Relaxed structures from a DFT study of the aqueous cleavage of the Si-O bond of Si(NH2)(OH)2-OSiH3 (a cluster model of silicon oxynitride) by F⁻ with NH4⁺; 3 further explicit waters, its parts already together

They can include metastable forms and fragments. Learned potentials proposed many of the starting structures.

The reactants' complex (1 F, 17 H, 2 N, 6 O and 2 Si atoms, singlet), relaxed in B3LYP-D4 in a continuum of water:
28
pbc="F F F"
N -0.983 1.015 -2.052
Si -0.719 -0.403 -1.119
O 0.85 -0.829 -1.208
O -1.242 -0.103 0.411
O -1.566 -1.711 -1.612
Si -1.454 -3.316 -1.964
F 2.556 0.814 -0.291
N 1.754 0.552 2.21
O -0.477 2.261 1.491
O 0.9 2.824 -0.773
O 0.055 -1.783 2.221
H -0.682 0.991 -3.027
H -1.907 1.445 -2.001
H 1.552 -0.188 -0.87
H -1.027 0.776 0.822
H -2.798 -3.782 -2.375
H -1.006 -4.074 -0.771
H -0.491 -3.533 -3.071
H 1.043 1.294 2.314
H 2.162 0.63 1.233
H 2.484 0.658 2.92
H 1.273 -0.364 2.322
H 0.006 2.634 0.705
H -1.137 2.922 1.746
H 0.242 2.322 -1.312
H 1.612 2.151 -0.608
H -0.457 -1.934 3.03
H -0.542 -1.271 1.63

The products' complex (1 F, 17 H, 2 N, 6 O and 2 Si atoms, singlet), relaxed in B3LYP-D4 in a continuum of water:
28
pbc="F F F"
N 1.31 -1.129 1.192
Si 1.308 0.766 1.733
O 2.491 0.98 0.551
O 1.735 0.184 3.245
O -1.668 -0.529 -0.33
Si -3.104 -1.125 0.101
F 1.442 2.392 2.252
N -1.005 1.554 -1.861
O 1.671 0.566 -2.107
O 0.267 -1.742 -1.579
O -0.277 0.956 1.333
H 1.079 -1.308 0.205
H 2.228 -1.551 1.359
H 2.859 1.876 0.538
H 1.876 0.882 3.901
H -4.24 -0.468 -0.617
H -3.375 -0.954 1.562
H -3.219 -2.59 -0.18
H -1.499 1.623 -2.756
H 0.006 1.355 -2.028
H 0.641 -1.671 1.747
H -1.103 2.44 -1.356
H 1.269 -0.33 -2.055
H -1.394 0.748 -1.271
H 0.018 -2.582 -1.989
H -0.563 -1.365 -1.146
H -0.771 0.301 0.757
H 2.019 0.719 -1.2

An intermediate (1 F, 17 H, 2 N, 6 O and 2 Si atoms, singlet), relaxed in B3LYP-D4 in a continuum of water:
28
pbc="F F F"
N 1.642 -1.4 -2.496
Si 0.992 -0.368 -0.901
O -0.519 -0.842 -1.401
O 2.021 -1.393 -0.055
O 1.657 0.968 -1.668
Si 2.093 2.477 -1.192
F -2.761 -0.184 -0.209
N -2.566 -1.568 1.988
O 0.026 -0.838 2.821
O -1.741 2.096 0.422
O 0.527 0.471 0.549
H 2.658 -1.342 -2.603
H 1.402 -2.393 -2.438
H -1.32 -0.565 -0.885
H 2.044 -1.222 0.897
H 0.918 3.298 -0.81
H 3.042 2.436 -0.05
H 2.765 3.125 -2.345
H -2.231 1.27 0.146
H -2.614 -2.573 1.792
H 1.23 -1.044 -3.362
H -2.694 -1.013 1.083
H 0.085 -0.204 3.551
H -3.304 -1.33 2.658
H -1.751 2.674 -0.355
H 0.239 -0.314 1.998
H -0.21 1.115 0.469
H -1.63 -1.335 2.397

An intermediate (1 F, 17 H, 2 N, 6 O and 2 Si atoms, singlet), relaxed in B3LYP-D4 in a continuum of water:
28
pbc="F F F"
N -0.285 1.189 2.17
Si 0.922 0.112 1.504
O 2.58 0.406 1.565
O 0.387 -1.337 0.798
O 0.822 0.887 -0.074
Si 1.924 1.592 -1.053
F 1.006 -0.709 3.054
N -1.743 0.437 -1.086
O 1.051 -2.276 -1.639
O -1.335 -1.749 -2.854
O -2.746 -0.005 1.568
H -0.387 2.098 1.723
H -0.3 1.295 3.183
H 3 0.076 2.372
H 0.305 -2.059 1.437
H 2.984 0.647 -1.495
H 2.576 2.77 -0.425
H 1.197 2.06 -2.264
H -1.712 -0.382 -1.733
H -2.297 0.219 -0.233
H -0.769 0.665 -0.776
H -2.154 1.243 -1.566
H 1.8 -1.769 -1.987
H 0.867 -1.893 -0.741
H -0.454 -1.995 -2.472
H -1.892 -2.533 -2.726
H -3.454 0.574 1.887
H -1.895 0.436 1.86

An intermediate (1 F, 17 H, 2 N, 6 O and 2 Si atoms, singlet), relaxed in B3LYP-D4 in a continuum of water:
28
pbc="F F F"
N 1.246 -1.424 1.921
Si -0.477 -0.627 1.285
O -1.192 -1.781 2.275
O -0.073 -0.914 -0.253
O 0.054 0.799 1.994
Si -0.56 2.323 2.003
F -2.029 0.079 0.93
N -1.631 0.132 -2.07
O 1.86 0.652 -1.142
O 1.054 -3.155 -1.068
O 0.189 2.342 -2.501
H 2.046 -0.938 1.507
H 1.361 -1.378 2.937
H -2.158 -1.72 2.288
H -2.546 0.38 -1.686
H 0.464 3.2 2.623
H -1.804 2.417 2.808
H -0.834 2.817 0.63
H 0.636 -2.302 -0.739
H -1.13 0.993 -2.365
H -1.763 -0.481 -2.879
H -1.023 -0.357 -1.297
H 1.157 0.018 -0.796
H 2.428 0.115 -1.713
H 1.329 -2.409 1.653
H 1.999 -3.052 -0.885
H 0.878 1.781 -2.061
H 0.517 2.49 -3.4
